DFT results

transition-state theory on rev-vdW-DF2//r²SCAN+rVV10 predicts that the ligand transfer F* + Si(CH3)4 → CH3* + SiF(CH3)3, which hands CH3 to a top Hf atom (originally bonded to 6 F) on HfF4 (-111) surface (1.78 nm² cell) (remark: r2SCAN+rVV10 missed its lab check on barriers) has a log10 k (k in s⁻¹) at 150 °C, starting from the adsorbed state of -4.3, a log10 k (k in s⁻¹) at 250 °C, starting from the adsorbed state of -1.1 and a log10 k (k in s⁻¹) at 350 °C, starting from the adsorbed state of 1.0.
transition-state theory on RPBE//r²SCAN+rVV10 predicts that the reaction PH2C(CH3)3(g) → PHC(CH3)3* + H* (dissociative adsorption; PHC(CH3)3 goes to the In atom and H to the P atom) at two top atoms that face each other across a trough (bare In and bare P) on clean InP(110) slab (1.47 nm² cell) (remark: r2SCAN+rVV10 missed its lab check on barriers) has a log10 k for the surface reaction of the adsorbed reactant (k in s⁻¹, 400 °C) of 8.5, a log10 k for the surface reaction of the adsorbed reactant (k in s⁻¹, 550 °C) of 9.3 and a log10 k for the surface reaction of the adsorbed reactant (k in s⁻¹, 700 °C) of 9.8.
transition-state theory on rev-vdW-DF2//r²SCAN+rVV10 predicts that the reaction O-GaEt2* + N2O → O-GaEt(OEt)* + N2 (oxidant's insertion; following O-H* + GaEt3 → O-GaEt2* + C2H6; the grafted Ga is bonded to one O and one OH of the surface) on SiO2(101) (α-cristobalite, 4.9 single silanols/nm²) (1.63 nm² cell) (remark: not checked against measurements) has a log10 k for the surface reaction of the adsorbed reactant (k in s⁻¹, 300 °C) of -1.4 and a log10 k for the surface reaction of the adsorbed reactant (k in s⁻¹, 400 °C) of 0.8.
transition-state theory on ωB97M-V//r²SCAN+rVV10 gives the reaction O-SnMe3* + H2O → O-SnMe2(OH)* + CH4 (co-reactant's ligand exchange; following O-H* + SnMe4 → O-SnMe3* + CH4; the grafted Sn is bonded to one O of the surface) on hydroxylated rutile SnO2(110) with 4.7 terminal and 4.7 bridging OH groups per nm² (1.29 nm² cell) (remark: r2SCAN+rVV10 missed its lab check on barriers; other bonds change too; sensitive to the slab's thickness) a log10 k (s⁻¹) for barrier crossing from the adsorbed state, 300 °C of -2.0 and a log10 k (s⁻¹) for barrier crossing from the adsorbed state, 400 °C of 0.0.
transition-state theory on rev-vdW-DF2//r²SCAN+rVV10 gives the etch step (*N)(*O)2Si(NH2) + HCl(g) → (*N)(*O)2SiCl + NH3(g) (HCl replacing NH2) on a-Si2N2O with coverages of 1.7 nm⁻² for NH2, 3.4 nm⁻² for OH and 3.4 nm⁻² for NH (at the Si that starts bonded to O at 1.63, O at 1.64, N at 1.71 and N at 1.72 Å, whose 1.71 Å bond breaks, 1.18 nm² cell) (remark: r2SCAN+rVV10 missed its lab check on barriers; a higher saddle may lie on the way; a proton is already shared or passed in the adsorbed state; its edge-sharing tetrahedra may be unusually reactive; one patch of a glass that a learned potential made; one site of one small amorphous model; the saddle covers only a later part of the step; the surface is metastable, as it has a lower form) a log₁₀ of the surface reaction rate constant k (s⁻¹) from the adsorbed state at 25 °C of 2.6, a log₁₀ of the surface reaction rate constant k (s⁻¹) from the adsorbed state at 250 °C of 7.0 and a log₁₀ of the surface reaction rate constant k (s⁻¹) from the adsorbed state at 600 °C of 9.4.
transition-state theory on ωB97M-V//r²SCAN+rVV10 predicts that the reaction SiH3* → SiH2* + H* (decomposition of an adsorbed fragment; the group's H moves to a surface Si atom that is bonded to its site) at the two atoms of one dimer (Si-SiH3 and bare Si) on otherwise H-terminated 3C-SiC(001)-(2×1) surface (1.52 nm² cell) (remark: r2SCAN+rVV10 missed its lab check on barriers) has a log₁₀ of the first-order rate constant for barrier crossing at 1100 °C, in s⁻¹ of 8.6, a log₁₀ of the first-order rate constant for barrier crossing at 1350 °C, in s⁻¹ of 9.3 and a log₁₀ of the first-order rate constant for barrier crossing at 1600 °C, in s⁻¹ of 9.8.
transition-state theory on HSE06-D3(BJ)//r²SCAN+rVV10 predicts that the ligand transfer F* + SiCl3(CH3) → Cl* + SiFCl2(CH3), which hands Cl to a top In atom (originally bonded to 3 O and 3 F) on fluorinated bixbyite In2O3(111) with 3.4 F/nm² (1.78 nm² cell) (remark: r2SCAN+rVV10 missed its lab check on barriers; the reagent may bind far more strongly at the surface's O) has a log10 k (k in s⁻¹) at 150 °C, starting from the adsorbed state of 2.2, a log10 k (k in s⁻¹) at 250 °C, starting from the adsorbed state of 3.9 and a log10 k (k in s⁻¹) at 350 °C, starting from the adsorbed state of 5.1.
transition-state theory on ωB97M-V//r²SCAN+rVV10 gives the reaction GaCl3(g) → GaCl2* + Cl* (dissociative adsorption; GaCl2 goes to the Sb atom and Cl to the In atom) at two bonded surface atoms (bare In and bare Sb) on adsorbate-free InSb(110) (1.80 nm² cell) (remark: r2SCAN+rVV10 missed its lab check on barriers) a log10 k (s⁻¹) for barrier crossing from the adsorbed state, 300 °C of 5.7, a log10 k (s⁻¹) for barrier crossing from the adsorbed state, 400 °C of 6.8 and a log10 k (s⁻¹) for barrier crossing from the adsorbed state, 500 °C of 7.6.
transition-state theory on r²SCAN+rVV10 predicts that the reaction WF5* → WF4* + F* (further dissociation; following WF6 → WF5* + F*; the grafted W is bonded to one Pt of the surface) on bare Pt(111) surface (1.07 nm² cell) (remark: not checked against measurements; its electronic state is in doubt) has a log₁₀ of the first-order rate constant for barrier crossing at 100 °C, in s⁻¹ of 1.1, a log₁₀ of the first-order rate constant for barrier crossing at 200 °C, in s⁻¹ of 3.4, a log₁₀ of the first-order rate constant for barrier crossing at 300 °C, in s⁻¹ of 4.9 and a log₁₀ of the first-order rate constant for barrier crossing at 400 °C, in s⁻¹ of 6.0.
transition-state theory on HSE06-D3(BJ)//r²SCAN+rVV10 with a ωB97M-V cluster correction predicts that the etch step (*N)2(*NH)Si(SH) + HF(g) + H2O(g) → (*N)2SiF(SH) + *NH2 + H2O(g) (HF breaking the Si-N back bond (to *NH), with H2O as the proton's relay) on β-Si3N4(0001) (NH2: 6.0 nm⁻², NH: 6.0 nm⁻²) (1.50 nm² cell) (remark: r2SCAN+rVV10 missed its lab check on barriers; a higher saddle may lie on the way; a proton is already shared or passed in the adsorbed state; the path runs on past a lower adduct; the products lie above the transition state) has a log₁₀ of the surface reaction rate constant k (s⁻¹) from the adsorbed state at 25 °C of -22.8, a log₁₀ of the surface reaction rate constant k (s⁻¹) from the adsorbed state at 250 °C of -7.7 and a log₁₀ of the surface reaction rate constant k (s⁻¹) from the adsorbed state at 600 °C of 0.4.
transition-state theory on r²SCAN+rVV10 predicts that the reaction O-InMe(dmp)* + H2O → O-In(OH)(dmp)* + CH4 (co-reactant's ligand exchange; following O-H* + InMe2(dmp) → O-InMe(dmp)* + CH4; the grafted In is bonded to one O and one OH of the surface; dmp = 3-dimethylaminopropyl) on hydroxylated wurtzite ZnO(0001), with 5.6 bridging OH per nm² (1.08 nm² cell) (remark: this method missed its lab check on barriers; a higher saddle may lie on the way; other bonds change too; the polar slab has an unscreened field; the reference surface relaxed to a lower form) has a log10 k (s⁻¹) for barrier crossing from the adsorbed state, 400 °C of 3.2.
transition-state theory on ωB97M-V//r²SCAN+rVV10 predicts that the reaction O-H* + O-Ti(OiPr)3* → (O)2Ti(OiPr)2* + iPrOH (later ligand exchange; following O-H* + Ti(OiPr)4 → O-Ti(OiPr)3* + iPrOH; the grafted Ti is bonded to two O and one OH of the surface) on amorphous Ta2O5 with an areal OH density of 4.7 groups/nm² (1.27 nm² cell) (remark: r2SCAN+rVV10 missed its lab check on barriers; one patch of a glass that a learned potential made; the products lie above the transition state) has a decadic logarithm of the kinetic constant in 1/s from the starting configuration of the reaction path at 100 °C of 10.1, a decadic logarithm of the kinetic constant in 1/s from the starting configuration of the reaction path at 200 °C of 10.6, a decadic logarithm of the kinetic constant in 1/s from the starting configuration of the reaction path at 300 °C of 10.9 and a decadic logarithm of the kinetic constant in 1/s from the starting configuration of the reaction path at 400 °C of 11.2.
transition-state theory on r²SCAN+rVV10 gives the reaction O-H* + O-AlEt2* → (O)2AlEt* + C2H6 (later ligand exchange; following O-H* + AlEt3 → O-AlEt2* + C2H6; the grafted Al is bonded to one O and one OH of the surface) on La2O3 (0001) (hexagonal, hydroxylated, 10.0 OH/nm²) (1.20 nm² cell) (remark: this method missed its lab check on barriers; may be largely strain; other bonds change too) a log₁₀ of the first-order rate constant for barrier crossing at 100 °C, in s⁻¹ of -0.6, a log₁₀ of the first-order rate constant for barrier crossing at 200 °C, in s⁻¹ of 2.3, a log₁₀ of the first-order rate constant for barrier crossing at 300 °C, in s⁻¹ of 4.1 and a log₁₀ of the first-order rate constant for barrier crossing at 400 °C, in s⁻¹ of 5.4.
transition-state theory on r²SCAN+rVV10 predicts that the reaction Sn (adatom) + Si (top layer) → Sn (top layer) + Si (adatom) (an adatom's exchange into the top layer) on Si0.75Ge0.25 (001) 2x1, clean, fully strained to Si, in-plane strain −1.0% (2.36 nm² cell) (remark: not checked against measurements; a spin crossing wasn't calculated; its electronic state is in doubt; one random arrangement of the alloy) has a log₁₀ of the first-order rate constant for barrier crossing at 400 °C, in s⁻¹ of 1.5, a log₁₀ of the first-order rate constant for barrier crossing at 600 °C, in s⁻¹ of 4.1, a log₁₀ of the first-order rate constant for barrier crossing at 800 °C, in s⁻¹ of 5.7 and a log₁₀ of the first-order rate constant for barrier crossing at 1000 °C, in s⁻¹ of 6.9.
transition-state theory on r²SCAN+rVV10 gives the etch step *GaCl + HCl(g) → *GaCl-Cl + H (on 1 As), where Cl is shared with In (HCl splitting its H-Cl bond; once the site has reacted with 1 HCl) on clean In0.5Ga0.5As(110) surface (1.46 nm² cell) (remark: not checked against measurements; a barrierless path may exist; the alloy is an ordered stand-in; the molecule first splits at other atoms) a log10(k/s⁻¹) at 25 °C, from an intermediate of 3.9, a log10(k/s⁻¹) at 250 °C, from an intermediate of 7.7 and a log10(k/s⁻¹) at 600 °C, from an intermediate of 9.7.
transition-state theory on RPBE//r²SCAN+rVV10 gives the reaction SiH2(g) + H* → SiH3* (insertion in a surface bond) at a surface N atom on H-terminated GaN(000-1) (H on three top atoms in four, 1.05 nm² cell) (remark: not checked against measurements) a log10 k (s⁻¹) for barrier crossing from the adsorbed state, 700 °C of 0.5, a log10 k (s⁻¹) for barrier crossing from the adsorbed state, 900 °C of 2.8 and a log10 k (s⁻¹) for barrier crossing from the adsorbed state, 1100 °C of 4.5.
transition-state theory on ωB97M-V//r²SCAN+rVV10 predicts that the reaction O-H* + GaMe2(OiPr) → O-GaMe(OiPr)* + CH4 (first ligand exchange) on hydroxylated β-Ga2O3(010) with 5.8 terminal and 5.8 bridging OH/nm² (1.37 nm² cell) (remark: r2SCAN+rVV10 missed its lab check on barriers; a higher saddle may lie on the way; other bonds change too) has a log10 k (s⁻¹) for barrier crossing from the adsorbed state, 100 °C of -5.3, a log10 k (s⁻¹) for barrier crossing from the adsorbed state, 200 °C of -1.6, a log10 k (s⁻¹) for barrier crossing from the adsorbed state, 300 °C of 0.9 and a log10 k (s⁻¹) for barrier crossing from the adsorbed state, 400 °C of 2.6.
transition-state theory on rev-vdW-DF2//r²SCAN+rVV10 predicts that the reaction SiH3* → SiH2* + H* (decomposition of an adsorbed fragment; the group's H moves to a surface C atom that is bonded to its site) at the two atoms of one dimer (C-SiH3 and bare C) on otherwise H-passivated diamond(001)-2×1 (1.01 nm² cell) (remark: r2SCAN+rVV10 missed its lab check on barriers) has a log₁₀ of the first-order rate constant for barrier crossing at 700 °C, in s⁻¹ of 8.9, a log₁₀ of the first-order rate constant for barrier crossing at 900 °C, in s⁻¹ of 9.6 and a log₁₀ of the first-order rate constant for barrier crossing at 1100 °C, in s⁻¹ of 10.0.
transition-state theory on RPBE//r²SCAN+rVV10 predicts that the reaction NH3 → NH2* + H* (dissociative adsorption) on bare monoclinic-phase HfO2(-111) (1.31 nm² cell) (remark: r2SCAN+rVV10 missed its lab check on barriers) has a log10 k for the surface reaction of the adsorbed reactant (k in s⁻¹, 100 °C) of 3.9, a log10 k for the surface reaction of the adsorbed reactant (k in s⁻¹, 200 °C) of 5.6, a log10 k for the surface reaction of the adsorbed reactant (k in s⁻¹, 300 °C) of 6.8 and a log10 k for the surface reaction of the adsorbed reactant (k in s⁻¹, 400 °C) of 7.6.
transition-state theory on r²SCAN+rVV10 predicts that the reaction Ti(NMe2)4 → Ti(NMe2)3* + NMe2* (dissociative adsorption) on bare Cu(100) surface (1.01 nm² cell) (remark: this method missed its lab check on barriers; crowded by its periodic images) has a log10 k (s⁻¹) for barrier crossing from the adsorbed state, 100 °C of 5.9, a log10 k (s⁻¹) for barrier crossing from the adsorbed state, 200 °C of 7.4, a log10 k (s⁻¹) for barrier crossing from the adsorbed state, 300 °C of 8.3 and a log10 k (s⁻¹) for barrier crossing from the adsorbed state, 400 °C of 9.0.
transition-state theory on r²SCAN+rVV10 predicts that the reaction GeH4 → GeH3* + H* (dissociative adsorption) on bare Al(111) surface (1.10 nm² cell) (remark: this method missed its lab check on barriers) has a log10 k (s⁻¹) for barrier crossing from the adsorbed state, 300 °C of 6.8 and a log10 k (s⁻¹) for barrier crossing from the adsorbed state, 400 °C of 7.6.
transition-state theory on r²SCAN+rVV10 gives the reaction O-H* + AlMe3 → O-AlMe2* + CH4 (first ligand exchange) on amorphous Al2O3 with an areal OH density of 7.2 groups/nm² (1.11 nm² cell) (remark: this method missed its lab check on barriers; one patch of a glass that a learned potential made) a log10 k (s⁻¹) for barrier crossing from the adsorbed state, 100 °C of 9.3, a log10 k (s⁻¹) for barrier crossing from the adsorbed state, 200 °C of 10.0, a log10 k (s⁻¹) for barrier crossing from the adsorbed state, 300 °C of 10.5 and a log10 k (s⁻¹) for barrier crossing from the adsorbed state, 400 °C of 10.8.
transition-state theory on r²SCAN+rVV10 gives the reaction SiH3* → SiH2* + H* (decomposition of an adsorbed fragment; the group's H moves to a surface Si atom that is three or more bonds from its site) at the two atoms of one dimer (Si-SiH3 and Si-H) on otherwise clean Si(001)-(2×1) with one subsurface Ge atom directly below the reaction site (2.36 nm² cell) (remark: this method missed its lab check on barriers; a bare dimer is flat rather than buckled in some state; a spin crossing wasn't calculated; a structure isn't fully relaxed) a log₁₀ of the first-order rate constant for barrier crossing at 400 °C, in s⁻¹ of 6.4, a log₁₀ of the first-order rate constant for barrier crossing at 600 °C, in s⁻¹ of 7.8, a log₁₀ of the first-order rate constant for barrier crossing at 800 °C, in s⁻¹ of 8.7 and a log₁₀ of the first-order rate constant for barrier crossing at 1000 °C, in s⁻¹ of 9.3.
transition-state theory on r²SCAN+rVV10 predicts that the etch step (*Si)2(*SiH)Si(OH) + HF(g) + HF(g) → (*Si)2SiF(OH) + *SiH2 + HF(g) (HF breaking the Si-Si dimer bond, with a second HF as the proton's relay) on (2×1)-reconstructed Si(100) with OH/H-capped dimers (one of each per dimer), every OH on the same side of the row (1.18 nm² cell) (remark: this method missed its lab check on barriers; a higher saddle may lie on the way; the surface is metastable, as it has a lower form) has a log10 k (k in s⁻¹) at 25 °C, starting from the adsorbed state of -16.5, a log10 k (k in s⁻¹) at 250 °C, starting from the adsorbed state of -3.5 and a log10 k (k in s⁻¹) at 600 °C, starting from the adsorbed state of 3.4.